Calculated properties

PBE predicts that tetragonal lanthanum silver molybdenum oxide (LaAgMo$_{2}$O$_{6}$) (P4/mmm, tetragonal) (under 8 GPa) has a lattice constant a of 3.935 Å, a lattice constant c of 7.828 Å, a density of 7.325 g/cm³, a mean distance to the nearest neighbour of 2.111 Å and a mean distance from the Mo site to its 6 nearest neighbours of 1.968 Å.
PBE predicts that tetragonal GeSi$_{9}$TaW$_{4}$ (I4mm, tetragonal) ((001)-plane biaxial strain: +1%) has a lattice constant a of 3.282 Å, a lattice constant c of 39.78 Å, a density of 9.624 g/cm³, a mean distance to the nearest neighbour of 2.622 Å, a shortest distance from Ta to its first shell of neighbours of 2.683 Å and a longest distance from Ta to its first shell of neighbours of 2.694 Å.